[HSE06 on r²SCAN geometries] InGaZnO4 in the amorphous phase, O atom (neighbours Ga at 1.91 Å (which has 4 O), In at 2.08 Å (4 O), In at 2.16 Å (5 O), Zn at 2.25 Å (6 O); 2.68 Å from the defect) at an O vacancy (charge +1; the missing O was bonded to 2 In and 2 Ga; nearest metals In at 2.0 Å, Ga at 2.1 Å, Ga at 2.3 Å, In at 2.6 Å and Zn at 2.9 Å) (remark: a learned potential made the glass; it may ionize in a larger cell; this form is never the stable one in HSE06): net s spin on the atom (in its PAW sphere) = 0.007 electrons, net p spin on the atom (in its PAW sphere) = 0.035 electrons